Simulation summary

1. skutterudite cobalt triantimonide: DFT-r2SCAN unit-cell parameter a 9.051 Å; vs measured: a = 9.035 Å (skutterudite, 298 K)
2. molybdenum diphosphide (MoP2) (space group Cmc2_1, #36), (100) surface plane, 9.4 Å thick film: DFT-PBE (remark: doubtful: it includes the strain energy of another functional's geometry) specific surface energy 2.23 J/m²
3. Sn2Ge2SeTe3 (space group Cm, #8): DFT (LDA) (remark: doubtful: the gap is so narrow that the bands may be inverted) direction-averaged hole mass mh (harmonic mean) 0.356 m_e
4. Sn2GeSiO8 (space group P2), In substituting for Ge, 1 in 4: DFT-PBEsol substitution energy 3.06 eV
5. AgP2VSe6 (space group C2, #5), 2D form, 1L: PBE+D3(BJ) magnetization M 0.20 μB/atom
6. Ti2NbVO8 (space group Cmm2, #35): DFT-PBEsol near-Fermi-level density of states (DOS, window half-width ≈ 0.4 eV) 0.392 states/eV per atom, spin polarization near the Fermi level 73.56 %, largest atomic spin magnetic moment 1.422 μB, energy relative to the composition-weighted average of TiVO4 and TiNbO4 in their P-421m forms -22.16 meV per atom
7. tin(IV) fluoride (SnF4) (space group I4/mmm, #139), 2D form, 2-layer: DFT (LDA) conduction band minimum below the vacuum level 7.24 eV
8. Cd3ZnS4 (space group Pmm2): DFT (LDA) mean atomic volume 22.8 Å^3/atom